Computed values

## GdFeO3-type bismuth manganite(001) surface, 5.4 Å film
r2SCAN meta-GGA results
specific surface energy: 0.53 J/m²

## orthorhombic dicalcium manganate (Ca2MnO4) (Pbam), (010) slab, 9.2 Å film
r2SCAN meta-GGA results
specific surface energy: 1.77 J/m²

## monoclinic FeCoSb4(110) surface (P2/m), 8.4 Å film
HSEsol results
remark: doubtful: it includes the strain energy of another functional's geometry
specific surface energy: 0.76 J/m²

## tetragonal HfAuIn(110) surface (I4/mmm), 9.5 Å film
SOGGA results
remark: doubtful: it includes the strain energy of another functional's geometry
specific surface energy: 1.35 J/m²

## tetragonal SrLa2Sn2(100) surface (P4/mbm), 9.0 Å film
HISS results
remark: doubtful: it includes the strain energy of another functional's geometry
specific surface energy: 0.87 J/m²

## tetragonal vanadium dioxide (VO2) (I4/m), (100) slab, 10.0 Å film
SevenNet-0 (machine-learned potential) results
specific surface energy: 0.46 J/m²

## triclinic CuNbO3(010) surface (P-1), 9.0 Å film
r2SCAN+D3(BJ)-ATM results
specific surface energy: 0.86 J/m²

## hexagonal WCoGe(10-10) surface (P-62m), 10.4 Å film
r2SCAN meta-GGA results
remark: doubtful: the cells may differ in a second way, such as a distortion that only some of them made, so their differences needn't come from the stated change
specific surface energy: 2.49 J/m²

## Y4Ag2ZnAl (R-3m), (10-10) surface, 7.3 Å film
HSE06 hybrid DFT results
remark: doubtful: it includes the strain energy of another functional's geometry
specific surface energy: 1.25 J/m²

## orthorhombic PbClBr(110) surface (Pnma), 3.9 Å film
BLYP results
remark: doubtful: it includes the strain energy of another functional's geometry
specific surface energy: -0.01 J/m²

## hexagonal Sc6PtSe2(10-10) surface (P-62m), 6.5 Å film
GGA-PBEsol results
specific surface energy: 0.92 J/m²

## tetragonal MoPt3Cu2(101) surface (P4/mmm), 10.7 Å film
HISS results
remark: doubtful: it includes the strain energy of another functional's geometry
specific surface energy: 2.22 J/m²

## Fr4RbBr5 (Immm), (010) surface, 10.9 Å film
GGA-PBEsol results
specific surface energy: 0.08 J/m²

## ZrPtIn (F-43m), (110) surface, 6.7 Å film
r2SCAN+SOC results
remark: doubtful: it includes the strain energy of another functional's geometry
specific surface energy: 1.60 J/m²

## tetragonal Pt8In(100) surface (I4/mmm), 16.8 Å film
MACE-MPA-0 (machine-learned potential) results
specific surface energy: 1.93 J/m²

## Pt4PdZn5 (P4/mmm), (110) surface, 6.0 Å film
MACE-MPA-0 (machine-learned potential) results
specific surface energy: 1.41 J/m²